Q: What does r2SCAN+rVV10 give for BeSb2 in C2/c?
A: The bulk modulus B is 57 GPa.